First-principles data

Calculations on Cu6MgO4 (P63mc) with r²SCAN yield a theoretical energy band gap of 0.00 eV.
With GGA-PBEsol, we obtain for Mg$_{14}$SnSb (Amm2) (-1.6% biaxial strain in the (001) plane) a volume per atom of 22.3 Å³ per atom.
With PBE+D3(BJ), we obtain for HfZrSnS6 (P3m1) (+0.75% biaxial strain in the (0001) plane) an E$_{strained}$ − E$_{unstrained}$ of 1.145 meV per atom and an average of the two in-plane principal stresses (tension taken as positive) of 1.179 GPa.
With r²SCAN, we obtain for 2H-SiC (started as wurtzite) a theoretical smallest direct gap of 4.478 eV. In experiments on SiC (cubic, F-43m), the smallest direct gap is 6.0 eV (300 K).